Within PET-OMAD-S (machine-learned potential), Tl2SnCl6 (space group Fm-3m) is found to have a formation enthalpy of -1.04 eV per atom.